First-principles data

| Compound | Space group | System | Functional | Remark | Result |
|---|---|---|---|---|---|
| clean Ru(0001) | - | band of the wag of CH2 bonded to C and three Ru (mixed with the twist of CH2 bonded to C and three Ru; antisymmetric deformation of CH3 bonded to C; one mode per cell) at the reacting site before the step Et* + H* → C2H6 (earlier: C2H6 dissociates at a bond to H), 1.0 nm² cell | r2SCAN+rVV10 | not checked against measurements | integrated IR absorption intensity per cell, polarised along the surface normal 0.6 km/mol |
| a-InGaZnO (In:Ga:Zn = 2:2:1) | - | O atom (bonded to 2 In and 2 Zn; 3.61 Å from the defect) at interstitial H (charge -1; as a hydroxyl; nearest metals Zn at 2.5 Å, Ga at 2.5 Å, In at 2.8 Å, Zn at 2.8 Å and In at 3.0 Å) | HSE06 on r2SCAN geometries | such values missed their lab check; a learned potential made the glass; metals trap two of the electrons, and in HSE06 such forms are almost never as stable as charge +1 | ¹⁷O NMR quadrupolar coupling parameter C_Q 1.98 MHz |
| hydroxylated α-cristobalite SiO2(101) with 4.9 single silanols per nm² | - | etch step (*NH)(*O)2SiF + HF(g) + H2O(g) → (*O)2SiF2···*NH2 + H2O(g) (HF adding across the Si-N back bond, with H2O as the proton's relay; NH in place of one of the site's O neighbours), 1.63 nm² cell | HSE06-D3(BJ)//r2SCAN+rVV10 | r2SCAN+rVV10 missed its lab check on barriers | intrinsic activation energy (relative to the adsorbed reactant) 1.02 eV; transition state energy with respect to the separated reactants -0.12 eV; reverse activation barrier relative to the adsorbed products 0.78 eV |
| clean NiSi(010) (Pnma setting, b the shortest axis) | - | F atom (bonded to C; one of 6 alike) of intact adsorbed hexafluoroacetylacetone (enol), coverage 0.89 per nm² | PBEsol ΔSCF on r2SCAN+rVV10 geometries | its lab check passed, but had no case like this; the thin slab distorts; the surface is metastable, as it has a lower form | F 1s core-level binding energy (CLBE, Fermi-level reference, aligned to one measured peak) 687.74 eV |
| a-InGaZnO (In:Ga:Zn = 1:1:2) | - | O atom (bonded to 1 Ga and 2 Zn; 2.75 Å from the defect) at an O vacancy (charge +2; the missing O was bonded to 1 In and 3 Zn; nearest metals In at 2.1 Å, Zn at 2.3 Å, Zn at 2.5 Å, Zn at 2.8 Å and Ga at 3.4 Å) | r²SCAN | not checked against measurements; a learned potential made the glass; without the cell's charged background, about 0.2 eV higher per unit of positive charge; with the core hole its sign may differ | O 1s XPS binding energy shift (initial-state approximation) referenced to the mean of all O sites in the defect-free film 0.13 eV; initial-state ΔBE(O 1s) vs. the same atom without the defect 0.48 eV |
| zincblende SiC | - | B_C defect, 3C polytype, charge 0, spin 1/2, about C1 symmetry | r2SCAN on HSE06 geometries | - | total spin population on the B atoms 0.30 electrons; total spin population on the C atoms 0.52 electrons; total spin population on the Si atoms 0.19 electrons |
| amorphous Ga-Zn oxide (Ga:Zn = 1:2) | - | O atom (bonded to 2 Ga and 1 Zn; 3.35 Å from the defect) at interstitial H (charge +1; as a hydroxyl; nearest metals Ga at 2.4 Å, Zn at 2.5 Å, Zn at 2.6 Å, Ga at 2.8 Å and Zn at 3.1 Å) | LAK on r2SCAN geometries | such values missed their lab check; a learned potential made the glass | ¹⁷O NMR quadrupolar coupling parameter C_Q 3.54 MHz |
| PdAl | P213 | interstitial Al | RPBE | not checked against measurements; its lowest form is Al on Pd's site plus Pd interstitial | effective E_f of the defect in stoichiometric material at 300 °C 3.41 eV |
| clean Cu(111) | - | ordered monolayer of the phosphonic acid C4H11O3P (R-PO(OH)2 → RPO3H* + ½ H2, R = butyl), 3.64 molecules per nm², 1 per cell | r2SCAN+rVV10 on rev-vdW-DF2 geometries | not checked against measurements | average reaction energy per adsorbate (uncoated surface and gas as reference, negative = favourable) -1.87 eV; work function of the bare surface 4.95 eV |
| gas-phase reaction cyclo[C(CHCH2)CHCHCHCHCH] → cyclo[C(CCH)CHCHCHCHCH] + H2 | - | - | RPBE//PBE0-D3(BJ) | not checked against measurements | enthalpy of reaction at 298 K 158.7 kJ/mol |
| Pt | - | Co_Pt defect | GGA-PBEsol | - | local magnetic moment on the solute atom 2.1 μ_B; change in total magnetic moment due to the defect 5.1 μ_B |
| the reaction N2* → 2 N* on Si-terminated tetragonal MoSi2(112) precovered with 9.7 N per nm² | - | 1.24 nm² cell | harmonic transition-state theory on rev-vdW-DF2 | this method missed its lab check on clean surfaces' barriers; the surface itself rearranges; the layer rearranges into a lower form than its reference; the layer has a lower arrangement that the search missed; may include a further rebuilding of the surface | log10 of the reverse reaction rate per site in s⁻¹ at unit coverages and 300 °C -2.6 |